{"compound": "Ca3AuAl3Ge2", "space_group": "#157", "method": "HSEsol", "mean density of states in a window of roughly ±0.4 eV centred on EF [states/eV per atom]": 0.144}
{"compound": "YSc2Hf3N6", "space_group": "#12", "system": "neutral Hf-site vacancy (VHf) (site 2 of 2), 36-atom cell", "method": "PBEsol", "mean density of states in a window of roughly ±0.4 eV centred on EF [states/eV per atom]": 0.189}
{"compound": "YSc3Sb4", "space_group": "#65", "system": "Ca incorporated on the Sc sublattice (CaSc) (site 1 of 2), 1 in 12", "method": "r2SCAN+rVV10", "mean density of states in a window of roughly ±0.4 eV centred on EF [states/eV per atom]": 0.161}
{"compound": "Ru4Pd2Ni2Si7Ge", "space_group": "Cm", "method": "HSE06", "mean density of states in a window of roughly ±0.4 eV centred on EF [states/eV per atom]": 0.196, "energy of mixing ΔE_mix (reference states: Ru2PdNiGe4 and Ru2PdNiSi4, both in space group Pm) [meV/atom]": 7.431}
{"compound": "trinickel silicide (Ni3Si)", "space_group": "#221", "system": "Cu incorporated on the Ni sublattice (CuNi), 1 in 24", "method": "PBEsol", "mean density of states in a window of roughly ±0.4 eV centred on EF [states/eV per atom]": 0.531}
{"compound": "MgRh2", "space_group": "#227", "system": "Ba incorporated on the Mg sublattice (BaMg), 1 in 8", "method": "HSE06", "mean density of states in a window of roughly ±0.4 eV centred on EF [states/eV per atom]": 0.559}
{"compound": "CsKTaBr4I2", "space_group": "I-4m2", "method": "LDA", "mean density of states in a window of roughly ±0.4 eV centred on EF [states/eV per atom]": 0.648}
{"compound": "Sr2CaPd4In3", "space_group": "#115", "system": "neutral In-site vacancy (VIn) (5-fold site), 30-atom cell", "method": "PBEsol", "remark": "doubtful: it relaxed to a cell whose proportions differ from the given one's by over 8%", "mean density of states in a window of roughly ±0.4 eV centred on EF [states/eV per atom]": 0.521}
{"compound": "Sc3RuAl2", "space_group": "#123", "system": "Ni incorporated on the Ru sublattice (NiRu), 1 in 4", "method": "optB86b-vdW", "mean density of states in a window of roughly ±0.4 eV centred on EF [states/eV per atom]": 0.472}
{"compound": "SrRuO3", "space_group": "I4/mcm", "method": "r2SCAN", "mean density of states in a window of roughly ±0.4 eV centred on EF [states/eV per atom]": 0.283, "spin polarisation in the vicinity of the Fermi level [%]": -78.19, "maximum local spin moment [μ_B]": 1.249, "expt.": "SrRuO3 (perovskite, Pnma): ordered moment = 1.4 μB (for Ru, neutron diffraction)"}
{"compound": "BaCa3Ir", "space_group": "#166", "system": "Sr incorporated on the Ba sublattice (SrBa), 1 in 7", "method": "r2SCAN", "mean density of states in a window of roughly ±0.4 eV centred on EF [states/eV per atom]": 0.713}
{"compound": "YScZr6Cu4", "space_group": "#107", "method": "BLYP", "mean density of states in a window of roughly ±0.4 eV centred on EF [states/eV per atom]": 0.891}
{"compound": "Ta3WS6Te2", "space_group": "P1", "system": "neutral S vacancy (site 4 of 6), 24-atom cell", "method": "rev-vdW-DF2", "mean density of states in a window of roughly ±0.4 eV centred on EF [states/eV per atom]": 0.512}
{"compound": "TiTaNiAl5", "space_group": "P4/mmm", "system": "Cd substituting for Al (next to 8 Al and 4 Ta), 1 in 20", "method": "PBEsol", "mean density of states in a window of roughly ±0.4 eV centred on EF [states/eV per atom]": 0.812, "spin polarisation in the vicinity of the Fermi level [%]": 1.35, "maximum local spin moment [μ_B]": 0.364}
{"compound": "TiNiSi4", "space_group": "#12", "system": "neutral Si-on-Ni antisite (SiNi), 36-atom cell", "method": "LDA", "mean density of states in a window of roughly ±0.4 eV centred on EF [states/eV per atom]": 0.420}
{"compound": "ZrCuGeAs", "space_group": "#129", "method": "r2SCAN", "mean density of states in a window of roughly ±0.4 eV centred on EF [states/eV per atom]": 0.195}
{"compound": "ordered Zr0.5Ti1.5Ru", "space_group": "#123", "system": "Mg incorporated on the Ti sublattice (MgTi) (13-fold site), 1 in 12", "method": "MS-B86bl", "mean density of states in a window of roughly ±0.4 eV centred on EF [states/eV per atom]": 0.716}
{"compound": "LuScMn2Fe2C4", "space_group": "#5", "method": "HSE06", "mean density of states in a window of roughly ±0.4 eV centred on EF [states/eV per atom]": 0.176, "energy of mixing ΔE_mix (reference states: LuScMn4C4 and LuScFe4C4, both in space group F222) [meV/atom]": -30.12}
{"compound": "Ag6InGa8", "space_group": "#148", "system": "neutral In-on-Ga antisite (InGa) (10-fold site), 30-atom cell", "method": "HSE06", "remark": "doubtful", "mean density of states in a window of roughly ±0.4 eV centred on EF [states/eV per atom]": 0.235}
{"compound": "Pd4Ga3Ge", "space_group": "R3", "method": "r2SCAN+SOC", "mean density of states in a window of roughly ±0.4 eV centred on EF [states/eV per atom]": 0.226}
{"compound": "Y5ScGa2O2", "space_group": "#38", "method": "PBEsol", "mean density of states in a window of roughly ±0.4 eV centred on EF [states/eV per atom]": 0.721, "G_Hill [GPa]": 52.80, "VRH Young's modulus [GPa]": 131.8, "maximum phonon frequency at Γ (simulation cell) [cm⁻¹]": 356.2, "energy of mixing ΔE_mix (reference states: Y3GaO and Sc3GaO, both in space group Cmcm) [meV/atom]": 9.116, "polycrystalline Poisson's ratio ν (Hill average)": 0.248}
{"compound": "Ti4Cu3Al", "space_group": "#99", "system": "neutral Ti-site vacancy (VTi) (site 4 of 4), 32-atom cell", "method": "r2SCAN+D3(BJ)-ATM", "mean density of states in a window of roughly ±0.4 eV centred on EF [states/eV per atom]": 0.579}
{"compound": "tungsten hemiboride (W2B)", "space_group": "#140", "system": "Hf incorporated on the W sublattice (HfW), 1 in 16", "method": "HISS", "mean density of states in a window of roughly ±0.4 eV centred on EF [states/eV per atom]": 0.360}
{"compound": "Sm2CrMoO8", "space_group": "#119", "method": "PBEsol", "mean density of states in a window of roughly ±0.4 eV centred on EF [states/eV per atom]": 1.372, "spin polarisation in the vicinity of the Fermi level [%]": 97.79, "maximum local spin moment [μ_B]": 5.283}
{"compound": "Hf2AlGe4", "space_group": "#115", "system": "Zn incorporated on the Al sublattice (ZnAl), 25% Zn", "method": "optB88-vdW", "mean density of states in a window of roughly ±0.4 eV centred on EF [states/eV per atom]": 0.305}
{"compound": "ZrPtSe2Te2", "space_group": "#156", "method": "HSE06+D3(BJ)", "mean density of states in a window of roughly ±0.4 eV centred on EF [states/eV per atom]": 0.147}
{"compound": "ordered Ba2.5Sr0.5Mg2", "space_group": "#123", "system": "Ca incorporated on the Ba sublattice (CaBa) (4-fold site), 1 in 20", "method": "HSE06", "mean density of states in a window of roughly ±0.4 eV centred on EF [states/eV per atom]": 0.864}
{"compound": "Y2Pt8P", "space_group": "Cm", "system": "neutral Pt vacancy (site 4 of 5), 33-atom cell", "method": "optB88-vdW", "mean density of states in a window of roughly ±0.4 eV centred on EF [states/eV per atom]": 0.476}
{"compound": "V2WSi6", "space_group": "#21", "system": "neutral W-site vacancy (v_{W}), 36-atom cell", "method": "HSE06", "mean density of states in a window of roughly ±0.4 eV centred on EF [states/eV per atom]": 0.292}
{"compound": "AgCu2O4", "space_group": "#2", "method": "r2SCAN", "mean density of states in a window of roughly ±0.4 eV centred on EF [states/eV per atom]": 0.432}
{"compound": "Co3Cu2Al8", "space_group": "#65", "system": "Rh incorporated on the Co sublattice (RhCo) (8-fold site), 1 in 6", "method": "HISS", "mean density of states in a window of roughly ±0.4 eV centred on EF [states/eV per atom]": 0.219}
{"compound": "CrFe5Ni6", "space_group": "#12", "method": "HISS", "mean density of states in a window of roughly ±0.4 eV centred on EF [states/eV per atom]": 0.303, "spin polarisation in the vicinity of the Fermi level [%]": -34.64, "maximum local spin moment [μ_B]": 3.343}